Simulation summary

According to r2SCAN meta-GGA, a Pd-for-Si substitution in α-quartz SiO₂ has a displacement of the Pd atom from the lattice site (charge -4) of 1.28 Å.